{"formula": "clean Mo(110) surface", "case": "reaction MoO2Cl2 → MoO2Cl* + Cl* at a full inhibitor layer of hexanethiol (bound by HexSH → C6H13S* + ½ H2; 5.9 per nm²), less one molecule per cell,, 1.54 nm² surface unit cell", "xc": "r2SCAN+rVV10", "remark": "the inhibitors move aside, over an unknown barrier; the reference layer relaxed to a lower form", "partial charge of the reacting Cl atom at the transition state from Bader analysis [e]": -0.65}
{"formula": "clean W(110) surface", "case": "reaction WCl5 → WCl4* + Cl* at a full inhibitor layer of butanethiol (bound by BuSH → C4H9S* + ½ H2; 6.1 per nm²), 1.48 nm² surface unit cell", "xc": "r2SCAN+rVV10", "remark": "the inhibitors move aside, over an unknown barrier", "partial charge of the reacting Cl atom at the transition state from Bader analysis [e]": -0.62}